Simulation summary

## rhombohedral Al2 Li1 Na1 O4 (space group R-3m, No. 166), 2/2 superlattice
DFT (r2SCAN) results
direction-averaged lattice contribution to the thermal conductivity at 300 K: 18.59 W/(m·K)
κ_ph(300 K) perpendicular to the c axis: 24.41 W/(m·K)
lattice thermal conductivity κ_L along c at 300 K: 6.941 W/(m·K)
average lattice thermal conductivity of the isotopically pure crystal at 300 K: 19.00 W/(m·K)

## cubic Na8 S1 Se3 (space group Pm-3m, No. 221)
PET-OMat-S (machine-learned potential) results
direction-averaged lattice contribution to the thermal conductivity at 300 K: 2.655 W/(m·K)
average lattice thermal conductivity of the isotopically pure crystal at 300 K: 2.675 W/(m·K)